Computed values

[r²SCAN] hexagonal Hf3InB4 (No. 187): mass that the first step takes up as Al = 4.7 %